Calculated properties

| Formula | Space group | Case | measured | Theory | Remark | Result |
|---|---|---|---|---|---|---|
| ZrNiGe2 | #129 | - | - | DFT (r2SCAN) | - | density of states within about 0.4 eV of the Fermi level 0.624 states/eV per atom |
| La2Fe2O3S2 | #139 | (100) facet, 7.9 Å thin film | - | DFT (r2SCAN) | - | density of states within about 0.2 eV of the Fermi level 0.145 states/eV per atom; spin polarisation near the Fermi level -100 %; largest spin moment on one atom 3.582 μB |
| ordered RuGe0.2Si0.8 | #123 | (110) facet, 4.1 Å thin film | - | AM05 | - | density of states within about 0.2 eV of the Fermi level 0.765 states/eV per atom |
| Ti2Mo2N3 | I4/mmm | (100) surface, 4.2 Å film | - | DFT-PBEsol | - | density of states within about 0.2 eV of the Fermi level 0.760 states/eV per atom |
| Cr2Ir9Ni | P4/mmm | neutral Cr vacancy, 48-atom cell | - | DFT-PBEsol | - | density of states within about 0.4 eV of the Fermi level 0.992 states/eV per atom; spin polarisation near the Fermi level 4.65 %; largest spin moment on one atom 0.979 μB |
| TiNb2 | I4/mmm | (110) surface, 11.5 Å film | - | hybrid DFT (HSE06) | - | computed band gap 0.0 eV |
| Mg4Ag3Ge | #166 | (11-20) facet, 9.3 Å thin film | - | DFT (r2SCAN) | - | density of states within about 0.2 eV of the Fermi level 0.307 states/eV per atom |
| Al3AsSb2 | #186 | neutral antisite aluminum on the arsenic sublattice, periodic cell with 48 atoms | - | DFT-PBEsol | doubtful: the moment doesn't fit the electron count, so bands are partly filled on this k-mesh | net spin moment of the cell 1.556 μB; largest spin moment on one atom 0.245 μB |
| FeAlGe | #131 | - | - | WC | doubtful: it includes the strain energy of another functional's geometry | formation energy -0.2 eV/atom |
| Ta2Ru | #164 | substitutional platinum on the ruthenium site, substitution level 1/12 | - | r²SCAN+SOC | - | density of states within about 0.4 eV of the Fermi level 0.521 states/eV per atom |
| AlTiSiN | #186 | (10-10) facet, 7.4 Å thin film | - | SOGGA | doubtful: the cells may differ in a second way, such as a distortion that only some of them made, so their differences needn't come from the stated change | density of states within about 0.2 eV of the Fermi level 0.670 states/eV per atom |
| CaLaPt4Sn2 | P-6m2 | In substituting for Sn, 1 in 8 | - | DFT-PBEsol | - | density of states within about 0.4 eV of the Fermi level 0.498 states/eV per atom |
| Ba2TiSe4 | I4/mmm | - | - | PET-OMat-S (machine-learned potential) | - | lowest optical phonon at the zone centre (negative if imaginary) -107.5 cm⁻¹ |
| In4Al3As4Sb3 | #160 | neutral aluminum vacancy (next to 1 As and 3 Sb), periodic cell with 42 atoms | - | r²SCAN+D3(BJ)-ATM | - | computed gap between filled and empty levels 0.000 eV |
| Sc4PdGa3 | #25 | neutral gallium vacancy (site 3 of 3), 32-atom supercell, elemental reference states | - | DFT (r2SCAN) | - | formation energy 2.1 eV |
| RuIr | #187 | (11-20) facet, 6.8 Å thin film | - | HSE12s | - | work function 4.6 eV |
| Ta4AlSi | #124 | neutral silicon vacancy, periodic cell with 24 atoms | - | DFT (r2SCAN) | - | mean outward shift of the defect site's first shell of neighbours -0.073 Å; largest shift of a host atom 0.095 Å |
| Mg3La4Y | P4/mmm | Lu substituting for Y, 1 in 4 | - | AM05 | doubtful: it includes the strain energy of another functional's geometry | substitution energy 0.1 eV |
| WPt3Ni | #15 | (001) facet, 8.8 Å thin film | - | DFT (r2SCAN) | - | density of states within about 0.2 eV of the Fermi level 0.833 states/eV per atom |
| TiZr2TaSe8 | #12 | neutral selenium vacancy (site 4 of 4), periodic cell with 24 atoms | - | MS-PBEl | - | density of states within about 0.4 eV of the Fermi level 0.514 states/eV per atom |
| BaMgZr2O6 | I-42m | - | - | SevenNet-0+D3(BJ) (machine-learned potential) | - | volume 14 Å³/atom |
| ZrPdAs | #157 | substitutional hafnium on the zirconium site, substitution level 1/9 | - | rev-vdW-DF2 | doubtful: it includes the strain energy of another functional's geometry | substitution energy 0.4 eV |
| WMo3S2Te6 | #6 | neutral molybdenum vacancy (site 1 of 3), periodic cell with 24 atoms | - | HSE06+D3(BJ) | - | density of states within about 0.4 eV of the Fermi level 0.268 states/eV per atom |
| Y3Sc2In3N8 | #12 | neutral indium vacancy (site 1 of 2), periodic cell with 32 atoms | - | DFT (r2SCAN) | - | net spin moment of the cell 2.937 μB; largest spin moment on one atom 0.443 μB |
| Ti2NbSi6 | #21 | (001) facet, 6.6 Å thin film | - | rev-vdW-DF2 | - | work function 4.1 eV |
| NbPt6Sn | #123 | neutral tin vacancy, 32-atom supercell, elemental reference states | - | r²SCAN+SOC | - | formation energy 0.5 eV |
| Rb4CdP2 | #166 | - | - | PET-OMat-S (machine-learned potential) | - | formation energy -0.3 eV/atom |
| Hf2ZrCoCu2Al3 | #38 | (010) facet, 11.1 Å thin film | - | DFT (r2SCAN) | - | work function 3.5 eV |
| powellite (calcium molybdenum oxide) | - | substitutional vanadium on the molybdenum site, substitution level 1/8 | - | hybrid DFT (HSE06) | doubtful: it includes the strain energy of another functional's geometry | substitution energy 1.4 eV |
| CsCaCO3F | #189 | substitutional boron on the carbon site (site 2 of 2), substitution level 1/6 | - | rMS-RPBEl | - | net spin moment of the cell 0.939 μB; largest spin moment on one atom 0.208 μB |
| C40 TiSi2 | P6222 | (11-20) surface, 3.9 Å film | TiSi2 (Fddd): work function = 3.95 eV | vdW-DF2 | - | work function 3.8 eV |
| WCrMn4 | #216 | substitutional rhenium on the tungsten site, substitution level 1/4 | - | AM05 | - | density of states within about 0.4 eV of the Fermi level 1.310 states/eV per atom |